DFT results

| Crystal | System | Functional | Remark | BE(C 1s) relative to E_vac of the surface prior to adsorption (single-line experimental calibration) [eV] |
|---|---|---|---|---|
| α-cristobalite SiO₂ (101) with silanol number α_OH = 4.9 nm⁻² (single silanols) | C atom (in C6H19AlHfN3O2; bonded to 3 H and N; one of 6 alike) of the adsorbed product of the step Al-O-H* + Hf(NMe2)4 → Al-O-Hf(NMe2)3* + HNMe2 (earlier: AlMe3 monomer binds at O-H and loses Me as CH4, then H2O replaces the grafted group's Me with OH, releasing CH4 (twice)), adsorption density 0.61 nm⁻² | HSE06 ΔSCF on r2SCAN+rVV10 geometries | its lab check passed, but had no case like this; the product may have lower forms | 290.90 |